Calculated properties

Calculations on an O atom (bonded to 2 In and 2 Zn at 1.97 to 2.18 Å) in amorphous InGaZnO4 of low density (5.53 g/cm³) (defect-free, quenched sample 2) with LAK on r2SCAN geometries (remark: such values missed their lab check; a learned potential made the glass; the sign means little, as η is near 1) yield a quadrupole coupling C_Q of ¹⁷O of 2.64 MHz.